Simulation summary

MoN in Pnma, No. 62, yttrium impurity atoms dissolved, rich limits from the elemental reference phases or the onset of spontaneous vacancy formation, neglecting secondary compound phases | RPBE on r2SCAN geometries (remark: the same calculation in r2SCAN missed its lab check; the perfect host can distort, which makes this less sure; this route is in doubt) | equilibrium activation energy for diffusion by the Mo vacancy mechanism, relative to its most stable site (Mo-rich limit): 2.93 eV | N-rich equilibrium activation enthalpy of diffusion via V_Mo, with its most stable site as the zero of energy: 2.49 eV
Mo3Si in Pm-3n, No. 223, palladium impurity atoms dissolved, rich limits from the elemental reference phases or the onset of spontaneous vacancy formation, neglecting secondary compound phases | RPBE on r2SCAN geometries (remark: the same calculation in r2SCAN missed its lab check; this route is in doubt) | equilibrium activation energy for diffusion by the Mo vacancy mechanism, relative to its most stable site (Mo-rich limit): 4.96 eV | Si-rich equilibrium activation enthalpy of diffusion via V_Mo, with its most stable site as the zero of energy: 3.37 eV
Mo2C in Pbcn, dissolved Au, rich limits set by the pure elements or spontaneous vacancies, ignoring other compounds | optB86b-vdW on r2SCAN geometries (remark: the same calculation in r2SCAN missed its lab check) | equilibrium activation energy for diffusion by the Mo vacancy mechanism, relative to its most stable site (Mo-rich limit): 5.12 eV | C-rich equilibrium activation enthalpy of diffusion via V_Mo, with its most stable site as the zero of energy: 4.84 eV
MoC in P-6m2, No. 187, gallium impurity atoms dissolved, rich limits from the elemental reference phases or the onset of spontaneous vacancy formation, neglecting secondary compound phases | PBEsol on r2SCAN geometries (remark: the same calculation in r2SCAN missed its lab check; this route is in doubt) | equilibrium activation energy for diffusion by the Mo vacancy mechanism, relative to its most stable site (Mo-rich limit): 8.70 eV | C-rich equilibrium activation enthalpy of diffusion via V_Mo, with its most stable site as the zero of energy: 8.25 eV
MoP in P-6m2, No. 187, iron impurity atoms dissolved, rich limits from the elemental reference phases or the onset of spontaneous vacancy formation, neglecting secondary compound phases | optB86b-vdW on r2SCAN geometries (remark: the same calculation in r2SCAN missed its lab check) | equilibrium activation energy for diffusion by the Mo vacancy mechanism, relative to its most stable site (Mo-rich limit): 5.95 eV | P-rich equilibrium activation enthalpy of diffusion via V_Mo, with its most stable site as the zero of energy: 4.58 eV